an Co atom inserted into amorphous Ta₂O₅ (energetically preferred site of each cell, arithmetic mean over cells) was studied in r²SCAN+rVV10 on r²SCAN geometries (remark: not checked against measurements; a learned potential made the glass; charge or spin leaves the guest in some cells; an electronic state is unsure), where its transition level ε(+/0) measured from the VBM equals 3.51 eV.
Within HSE, a substitutional nitrogen impurity at the oxygen site complexed with a substitutional zinc impurity at the indium site (N_O–Zn_In) in bixbyite indium(III) oxide in Ia3̄ (charge +2, spin 1, on the In site with 6 O at a mean 2.19 Å, about C1 symmetry, nucleus: In with 5 O at 2.10 to 2.17 Å, 3.35 Å from the atom with the most spin) (remark: the isotropic part lacks core polarization) is found to have a smallest-magnitude principal value of the ¹¹⁵In hyperfine tensor of 9.98 MHz, an intermediate-magnitude principal value of the ¹¹⁵In hyperfine tensor of 10.5 MHz and a largest-magnitude principal value of the ¹¹⁵In hyperfine tensor of 19.1 MHz.
O_i near the SiO₂/Si₀.₅Ge₀.₅(001) interface, Si₀.₅Ge₀.₅ strained to Si (1.7 Å inside the Si₀.₅Ge₀.₅ from interface no. 1, bonded to 2 Si for the 0 charge state, to 3 Si for the -2 charge state) was studied in HISS (remark: one site in one model; a metastable level in HSE06; its depth differs with its charge; the same calculation in HSE06 missed its lab check), where its thermodynamic charge transition level ε(-1/-2) referenced to the Si₀.₅Ge₀.₅ valence band maximum equals 0.76 eV.
amorphous Ni₇₂Al₁₈C₁₀ (a-Ni₇₂Al₁₈C₁₀) (melt-quenched, FM starting moments, ions held fixed, spin-resolved conductivities summed) was studied in PBEsol + Kubo-Greenwood (remark: this method missed its lab check on glasses; spin mixing could raise it; some light atoms bonded to each other; a learned potential made the glass), where its residual electrical resistivity equals 94.6 μΩ-cm.
Within HSE06 ΔSCF on r²SCAN+rVV10 geometries, a Si atom (in SiH3; bonded to 3 H, and to O of the surface) of reacted trisilylamine (split into H6NSi2 (on Hf) and SiH3 (on O)) on fluorine-terminated m-HfO₂(001) with a bridging F density of 7.6 nm⁻² (θ = 0.95 nm⁻²) (remark: not checked against measurements; one of several forms of this termination; the surface is metastable, as it has a lower form; other products may be lower) is found to have a ΔEB(Si 2p3/2) relative to gaseous SiH₃(NSi₂H₆) (reference Si bound to 3 H and N) of 0.33 eV.
the reaction Si2H6* → 2 SiH3* on Rh(111) precovered with 2.5 Me-amd per nm² (1.57 nm² cell, Me-amd: N,N'-dimethylacetamidinate) was studied in optB88-vdW//rev-vdW-DF2 (remark: the same calculation in rev-vdW-DF2 missed its lab check on clean surfaces' barriers; the path may rise further; only an estimate, as no saddle converged; further bonds break past the saddle), where its transition-state energy referenced to the vapor-phase reactant equals -0.35 eV.
Within HISS, N on O's site near the interface of amorphous HfO2 on amorphous InGa3Zn2O8 (0.1 Å into the amorphous InGa3Zn2O8 from interface 1, at a site bonded to 2 Hf + 1 In) (remark: one site in one model; shallow levels aren't counted; includes a wider rearrangement of the stack; a more oxidized form may be more stable) is found to have a most stable defect charge state with the Fermi energy at the amorphous InGa₃Zn₂O₈ valence-band edge of 5 e and a stable charge q with the Fermi energy at the amorphous InGa₃Zn₂O₈ conduction-band edge of -1 e.
Within r²SCAN, Ce on Zn's site in MgZnO2 in Pmc21 (an ordered alloy) is found to have a number of unpaired electrons in the +2 charge state of 0.0, a number of unpaired electrons in the +1 charge state of 1 and a μ_Ce in the PAW sphere at defect charge state q = +1 of 0.94 μ_B.
Within PBEsol on HSE06 geometries, a vacancy of O next to a vacancy of O in theta-Al2O3 in C2/m (charge -1, spin 1/2, on the O site with 3 Al at a mean 1.83 Å and the O site with 3 Al at a mean 1.79 Å, about C1 symmetry, nucleus: Al with 4 O at 1.89 to 2.07 Å, with the most spin) is found to have a ²⁷Al quadrupolar coupling constant of -8.11 MHz and a N↑ − N↓ in the atom's Voronoi cell of 0.194 electrons.
Within HISS, O-site C near the a-Al₂O₃/a-InGaZn₄O₇ interface (6.6 angstroms inside the InGaZn₄O₇ (amorphous) from interface 1) (remark: one site in one model; one charge is only metastable; the glass itself may hold the carrier; includes a wider rearrangement of the stack; an unsure charge correction; the same calculation in HSE06 missed its lab check) is found to have a Fermi level above the amorphous InGaZn₄O₇ VBM at which charge states +4 and +3 have equal formation energy of 3.49 eV.
a lone Rh adatom at a square-microfaceted A step on Au(111) was studied in transition-state theory on PBEsol with r²SCAN+rVV10's prefactor (remark: the same calculation in r2SCAN+rVV10 missed its lab check on barriers; the adatom is metastable, as it's lower once it enters or rearranges the surface; only a scale, as the barrier is under 3 kT), where its rate constant k(400 °C) per path for terrace hops equals 1.2e+11 s⁻¹.
the reaction Ni(CH2CHCH2)2* → Ni(CH2CHCH2)(CH2CHCH)* + H* on Si-terminated NiSi2(111) precovered with 2.6 N(CH3)2 per nm² (1.15 nm² cell) was studied in harmonic transition-state theory on optB88-vdW//rev-vdW-DF2 (remark: the same calculation in rev-vdW-DF2 missed its lab check on clean surfaces' barriers; may be too fast, as any rise to the separated fragments isn't counted), where its lg(k_fwd/s⁻¹) at 200 °C equals -0.5, its lg(k_fwd/s⁻¹) at 300 °C equals 1.9, its lg(k_fwd/s⁻¹) at 400 °C equals 3.5 and its log10 of the reactive sticking coefficient at 300 °C, neglecting site blocking by the layer equals 0.0.
Phosphorus trapped by the aluminum vacancy in TiAlN₂ in I4₁/amd (P with 3 NN N, one host atom moved: Ti_Ti → Ti_Al, incl. E_f of the vacancy, P relative to P2(g), removed Al relative to pure Al) was studied in RPBE on rescaled r²SCAN geometries (remark: not checked against measurements), where its heat of solution without zero-point correction equals 3.59 eV and its zero-point-corrected dissolution energy (zero-point term from r²SCAN) equals 3.64 eV.
Within r²SCAN+rVV10, the reaction OH* + NH3 → NH2* + H2O (surface group's replacement) on hydroxylated (0001) surface of hexagonal La₂O₃ with 10.0 OH groups per nm² (in-plane supercell area 1.20 nm²) (remark: not checked against measurements; a higher saddle may lie on the way; a lower path may exist; the path ends above the lowest product, and the step's own rise may be far lower; the product isn't quite the equation's; the saddle covers only a later part of the step) is found to have an overall barrier height, largest energy difference between any state and a later, higher one, counting desorption of 2.29 eV.
the reaction NH₃* + O* → NH₂* + OH* on Si-terminated ZrSi₂(021) (axes c < a < b) was studied in r²SCAN+rVV10//rev-vdW-DF2 (remark: not checked against measurements), where its surface reaction energy ΔE, each adsorbate in its own cell equals -0.69 eV.
Within PBEsol on HSE06 geometries, a substitutional vanadium impurity at the gallium site in β-gallium(III) oxide (charge +1, spin 1/2, on the Ga site with 6 O at a mean 2.00 Å, about Cs symmetry, nucleus: Ga with 4 O at 1.82 to 1.87 Å, 3.32 Å from the atom with the most spin, mean of 2 alike) is found to have a ⁶⁹Ga quadrupolar coupling constant CQ of 17.0 MHz and a N↑ − N↓ in the atom's Voronoi cell of 0.006 electrons.
Within r²SCAN-D4//ωB97X-D3(BJ), the homogeneous gas-phase step Cu(Me-amd) + NH₂ ⟶ Cu(CH₃NC(CH₃)NCH₂) + NH₃, with Me-amd = N,N'-dimethylacetamidinate (Me-amd: N,N'-dimethylacetamidinate) (remark: the same calculation in ωB97M-V missed its lab check on transition metals' reaction enthalpies) is found to have a H(products) − H(reactants) at 298 K of -140.9 kJ mol⁻¹.
an isolated slab with 6 metal-atom layers built from bulk ferroelectric Pca21 Hf₀.₅Zr₀.₅O₂ in the (100) orientation (P along the c axis, layer-ordered Hf/Zr with one cation species per plane, (1×2) in-plane cell, bare surfaces, 1 Mg on Hf sites and 1 O vacancy per 51 Å², dopants at the film centre) was studied in r²SCAN on r²SCAN+rVV10 geometries (remark: not checked against measurements; the doped film is only metastable; includes a rearrangement of a face), where its energy of solution of Mg from B1 MgO, releasing monoclinic HfO₂ equals 1.453 eV per Mg.
Within LAK on r²SCAN geometries, an O atom (bonded to 2 In and 1 Ga at 1.83 to 2.29 Å) in amorphous multicomponent oxide with In, Ga and Zn cations in a mole ratio of 1:1:2 (quenched structure 8, no defects) (remark: such values missed their lab check; a learned potential made the glass) is found to have a nuclear quadrupole coupling constant C_Q of ¹⁷O of 4.48 MHz.
Within r²SCAN-D4 on a saddle from the learned potential OrbMol-v2, the gas-phase ligand exchange Rh(Me-amd)(CO)2 + Al(CH3)3 → Rh(CH3)(CO)2 + Al(Me-amd)(CH3)2 (Me-amd: N,N'-dimethylacetamidinate) (remark: not checked against measurements; DFT didn't confirm this saddle) is found to have a zero-point-exclusive TS energy relative to the reactants at infinite separation (S = 0 path, elementary step 2 of 2) of -146.6 kJ mol⁻¹.
Mn on Al's site in wurtzite AlN in P63mc (charge 0, spin 2, about C3v symmetry, nucleus: Mn with 4 N at 1.91 to 1.99 Å, part of the defect and with the most spin) was studied in DD-PBE0 on HSE06 geometries (remark: not checked against measurements), where its CQ(⁵⁵Mn) equals 119 MHz.
wurtzite ZnO doped with Ga (12.5% of cation sites), charge-compensated by cation vacancies (6.25% of cation sites) (zero stress, single Zn₃₉Ga₆O₄₈ SQS, homogeneous polarization switching via the nonpolar h-BN-like phase) was studied in GGA-PBEsol, where its spontaneous polarization Ps (half the switched charge along c) equals 80.6 μC/cm².
Within PBEsol on r²SCAN+rVV10 geometries, (111)-oriented polar orthorhombic ZrO₂ (space group Pca2_1) between short-circuited (0001)-oriented ruthenium electrodes (6 cation planes thick, hcp Ru strained to fit the film, abrupt single-domain model, polarization counted from cubic fluorite, with 1 O added for each outermost cation at its top interface, polarized toward the top interface) (remark: not checked against measurements) is found to have an Ez in the film (+z along the out-of-plane polarization) of 2.9 MV/cm.
Within r²SCAN+rVV10, the reaction AlCl3(g) → AlCl2* + Cl* (dissociative adsorption; AlCl2 goes to the C atom and Cl to the Si atom) at two bonded surface atoms (bare Si and bare C) on otherwise hydrogen-terminated 4H-SiC(112̄0) surface (A_cell = 1.07 nm²) (remark: the saddle covers only a later part of the step; charges from the smooth valence density) is found to have a net Bader charge of the reacting C at the TS of -2.78 e, a net Bader charge of the reacting Si at the TS of 2.77 e, a net Bader charge of the reacting Al at the TS of 2.32 e and a net Bader charge of the reacting Cl at the TS of -0.78 e.
The reaction N-WCl4* + N2H4 → N-WCl3(NHNH2)* + HCl (co-reactant's ligand exchange; following N-H* + WCl5 → N-WCl4* + HCl; the grafted W is bonded to one N of the surface; one surface proton has also moved) on NH₂/NH-terminated β-Si₃N₄(0001) (6.0 NH₂ nm⁻², 6.0 NH nm⁻²) (in-plane supercell area 1.50 nm²) was studied in transition-state theory on r²SCAN+rVV10 (remark: this method missed its lab check on barriers; a lower path may exist; the products lie above the transition state), where its log10 k_ads→TS (k in s⁻¹) at 400 °C equals 5.4.
Within r²SCAN, O trapped at a vacancy of C in Mo2C in Pbcn (O next to 6 Mo) (remark: rough, from a coarse k-mesh) is found to have a relaxation volume of 0.7 Å3.
An ordered monolayer of the alkyne C6H10 (C-H* + R-C≡CH → C-CH=CHR*, R = butyl) on diamond(111), with one H on each top C atom (3.65 molecules per nm², 1 per cell) was studied in optB88-vdW on rev-vdW-DF2 geometries (remark: this kind of calculation missed its lab check; such changes were mostly too negative), where its WF shift vs. uncoated substrate (flat-band vacuum-level step) equals -0.44 eV.
SiH₂I₂* on Ni/Si-terminated NiSi(111) bearing 1.9 pre-adsorbed N,N′-dimethylacetamidinate (Me-amd) ligands per nm² (1.54 nm² cell, Me-amd: N,N'-dimethylacetamidinate) was studied in r²SCAN+rVV10//rev-vdW-DF2 (remark: the same calculation in rev-vdW-DF2 missed its lab check on clean surfaces; a pose with a barely broken bond is lower; an adsorbed state may be short-lived; it may split as it lands; the search may have missed a lower arrangement of the layer; the clean surface's cell may differ in width; it binds differently on the clean surface), where its ΔΔE_ads vs. clean surface (positive = weaker binding) equals 0.08 eV.
the elementary step SiH₃SiH₂* → SiH₃* + SiH₂* on Ti₅Si₃(0001) with mixed Si/Ti termination was studied in optB88-vdW//rev-vdW-DF2 (remark: not checked against measurements; the program warned about an electronic state), where its surface reaction energy ΔE, each adsorbate in its own cell equals -0.92 eV.
Within transition-state theory on HSE06-D3(BJ)//r²SCAN+rVV10 with a CCSD(T) cluster correction, the reaction O-AlMe(OiPr)* + N2H4 → O-Al(OiPr)(NHNH2)* + CH4 (co-reactant's ligand exchange; following O-H* + AlMe2(OiPr) → O-AlMe(OiPr)* + CH4; the grafted Al is bonded to one O and one OH of the surface) on (101) face of α-cristobalite (SiO₂) bearing 4.9 single silanols (≡Si–OH) per square nanometre (A_cell = 1.63 nm²) (remark: r2SCAN+rVV10 missed its lab check on barriers) is found to have a log10 surface reaction rate constant (s⁻¹, from the adsorbed state, 300 °C) of -1.2 and a log10 surface reaction rate constant (s⁻¹, from the adsorbed state, 400 °C) of 0.9.
Within rev-vdW-DF2, the reaction Ir(hfac)(CO)2* → Ir(CO)2* + hfac* on Ir(111) precovered with 1.2 hfac per nm² (1.61 nm² cell, hfac: hexafluoroacetylacetonate) (remark: this method missed its lab check on clean surfaces' barriers; the barrier may be too high, as the path starts above the reactants' lowest state; DFT didn't follow the whole path; the clean surface's value is doubtful; it binds differently on the clean surface) is found to have a ΔΔE_TS (covered − clean, each vs. gas phase) of 0.51 eV.
Within r²SCAN+rVV10, the etch step (*Ge)2(*GeF)GeF + Cl(g) → (*Ge)2GeClF + *GeF• (Cl• breaking the Ge-Ge dimer bond) on Ge(100)-(2×1), with one F on each dimer atom (1.28 nm² cell) (remark: this method missed its lab check on barriers; no saddle was found; semilocal DFT tends to lower or remove radicals' barriers) is found to have an ETS − EIS of 0.00 eV.